formula, space group, theory, remark, MoNbS2Se2–WNbS2Se2 mixing energy (P-6m2 endmembers as reference) [meV per atom]
MoWNb2S4Se4, Pmm2, DFT (LDA), doubtful: it includes the strain energy of another functional's geometry, 0.060